compound & case & theory & remark & result \\
\hline
O₂Si≡Si• centre near the SiO2/Si(111) interface & 1.4 Å into the amorphous SiO2 from interface 1, total charge +1, reaction: Si-H + H on an anion → bare Si + H2 & HISS + transition-state theory with a kT/h prefactor & one path at one site in one model; the reactants have a lower arrangement; the same calculation in HSE06 missed its lab check & log10 of the ZPE-corrected forward rate constant in s⁻¹ at 125 °C 3.9; log10 of the ZPE-corrected forward rate constant in s⁻¹ at 400 °C 7.8 \\
a regular C-C bond near the interface of SiO2 on the polar faces of 4H-SiC (model 4) & 1.1 Å into the 4H-SiC from interface 1, the Si face, (0001), of 4H-SiC against SiO2, total charge 0, reaction: C-C + H2 → C-H + H-C & HISS + transition-state theory with a kT/h prefactor & one path at one site in one model; not checked against measurements & log10 of the ZPE-corrected forward rate constant in s⁻¹ at 125 °C -32.0; log10 of the ZPE-corrected forward rate constant in s⁻¹ at 400 °C -13.4; log10(k_rev/s⁻¹) with zero-point energy correction at 125 °C -35.2; log10(k_rev/s⁻¹) with zero-point energy correction at 400 °C -15.3 \\